DFT results

Hf2ZnAs [P21/m] by r2SCAN -> mean imaginary part of the interband dielectric function from 800 to 2500 nm 21
Nb2CrB2 [No. 127] by r2SCAN -> mean imaginary part of the interband dielectric function from 800 to 2500 nm 46
Ni2AuSn [No. 59] by r2SCAN -> mean imaginary part of the interband dielectric function from 800 to 2500 nm 12
BaPd4Ag8 [I4/mmm] by r2SCAN -> mean imaginary part of the interband dielectric function from 800 to 2500 nm 34
Pd5Pt6Al [No. 71] by r2SCAN -> mean imaginary part of the interband dielectric function from 800 to 2500 nm 62
Au5Bi [No. 65] by r2SCAN -> mean imaginary part of the interband dielectric function from 800 to 2500 nm 45
ordered YMg0.5Zn1.5 [No. 164] by r2SCAN -> mean imaginary part of the interband dielectric function from 800 to 2500 nm 37
LiIrSn4 [No. 140] by r2SCAN -> mean imaginary part of the interband dielectric function from 800 to 2500 nm 28
ZrPdGa [No. 187] by r2SCAN -> mean imaginary part of the interband dielectric function from 800 to 2500 nm 28
ScNiRhPd [No. 47] by r2SCAN -> mean imaginary part of the interband dielectric function from 800 to 2500 nm 30
Zr2AlSi2 [No. 15] by r2SCAN -> mean imaginary part of the interband dielectric function from 800 to 2500 nm 34
CaZn2AlSi [No. 44] by r2SCAN -> mean imaginary part of the interband dielectric function from 800 to 2500 nm 15